## Bi2AsSe2 (C2/m)
r2SCAN+rVV10 results
K0: 36 GPa

## Pr3P2 (#166)
r2SCAN+D4 results
K0: 53 GPa

## antiperovskite Ce3AlN (Pm-3m)
r2SCAN results
K0: 62 GPa

## AgCa (#221)
r2SCAN results
K0: 40 GPa

## AlCuSeS (#9)
r2SCAN results
K0: 80 GPa

## SrYIn (P63/mmc)
r2SCAN results
K0: 38 GPa

## GaGeS (#164)
r2SCAN+rVV10 results
K0: 42 GPa

## BaSi2O5 (#15)
r2SCAN results
K0: 56 GPa